First-principles data

At the mBEEF level, an Ag₂HgGeS₃Te(0 1 0) slab (Cm, #8) (4.0 Å thick layer) (remark: doubtful: it includes the strain energy of another functional's geometry) shows a specific surface energy of 0.3 J m-2. According to DFT-r2SCAN, an intermetallic Sr₄Mg₅La(1 1 0) slab (P4/mmm, #123) (5.7 Å thick layer) has a specific surface energy of 0.5 J m-2. According to DFT-r2SCAN, an ordered Sr₂.₅Ca₀.₅Zn₂(1 0 1) slab (P4/mmm, #123) (11.3 Å thick layer) has a specific surface energy of 0.7 J m-2. According to DFT-r2SCAN, the (111) surface of Ni6BSn2 (Fm-3m) (8.7 Å film) has a specific surface energy of 1.3 J m-2. At the DFT-PBEsol level, an In₆P₂As₃Sb(1 1 0) slab (P2/m, #10) (10.3 Å thick layer) shows a specific surface energy of 0.6 J m-2. At the HSE12s+SOC level, the (110) surface of Zr2NbIn (P4/mmm) (12.4 Å film) (remark: doubtful: it includes the strain energy of another functional's geometry) shows a specific surface energy of 1.8 J m-2. According to BEEF-vdW, the (110) surface of tetragonal GeP (I4mm) (10.0 Å film) (remark: doubtful: it includes the strain energy of another functional's geometry) has a specific surface energy of 0.5 J m-2. At the DFT-r2SCAN level, the (11-20) surface of ScSnO2 (R-3m) (4.8 Å film) shows a specific surface energy of 1.3 J m-2. According to SevenNet-l3i5 (machine-learned potential), the (101̄1) surface plane of BaAl₂Ti₂O₈ (barium aluminum titanium oxide) (P3̄, #147) (4.1 Å thick layer) has a specific surface energy of 0.7 J m-2. According to DFT-r2SCAN, a MgSbSe₂I(0 1 0) slab (C2/m, #12) (4.0 Å thick layer) has a specific surface energy of 0.2 J m-2. At the DFT-r2SCAN level, an intermetallic YAg₈(1 1 0) slab (I4/mmm, #139) (12.4 Å thick layer) shows a specific surface energy of 0.9 J m-2. At the DFT-r2SCAN level, an intermetallic Rh₅Cu(0 1 0) slab (C2/m, #12) (5.6 Å thick layer) shows a specific surface energy of 2.4 J m-2. At the r2SCAN+SOC level, a FrLiPo(1 0 0) slab (P4/nmm, #129) (7.7 Å thick layer) (remark: doubtful: it includes the strain energy of another functional's geometry) shows a specific surface energy of 0.2 J m-2. At the DFT (LDA) level, the (100) surface of InPS2Se2 (C2) (14.7 Å film) (remark: doubtful: it includes the strain energy of another functional's geometry) shows a specific surface energy of 0.4 J m-2. According to SevenNet-0 (machine-learned potential), the (11-20) surface of CaY2Te3 (P-3m1) (6.5 Å film) has a specific surface energy of 0.4 J m-2. At the MACE-MPA-0 (machine-learned potential) level, the (0 1 0) surface plane of V₄Ni₂P₃ (vanadium nickel phosphide) (Amm2, #38) (15.7 Å thick layer) shows a specific surface energy of 1.9 J m-2.